Computed values

Within r²SCAN, orthorhombic Zr4Nb4Bi3Sb [No. 38] (remark: doubtful: the cell and its end members may not have kept one structure) is found to have a ΔE_mix vs. I4/mmm ZrNbSb and I4/mmm ZrNbBi of 4.833 meV atom⁻¹.